{"formula": "clean (110) surface of RuAl", "case": "surface Ru atom (bonded to 6 Al and 4 Ru, and to Cl of the adsorbate; level with the adsorbate-free surface's top heavy atom; one of 3 alike) beside reacted WCl6 (split into Cl4W (on Al and Ru) and 2 × Cl (on Al and Ru)), surface coverage 1.00 nm⁻²", "xc": "r²SCAN on r²SCAN+rVV10 geometries", "remark": "other products may be lower", "Bader charge of Ru (ground state) [e]": -1.60, "Bader charge of Ru (with the core hole, counting its charge) [e]": -1.47, "range of the initial-state Ru 3d5/2 shifts over the like atoms (highest less lowest) [eV]": 0.26}
{"formula": "bare Ru(0001) surface", "case": "surface Ru atom (bonded to H and 9 Ru; level with the adsorbate-free surface's top heavy atom; one of 2 alike) beside reacted (benzene)(1,3-cyclohexadiene)ruthenium (split into C12H13Ru (on Ru) and H (on Ru)), surface coverage 0.99 nm⁻²", "xc": "r²SCAN on r²SCAN+rVV10 geometries", "remark": "other products may be lower", "Bader charge of Ru (ground state) [e]": 0.01, "Bader charge of Ru (with the core hole, counting its charge) [e]": -0.28}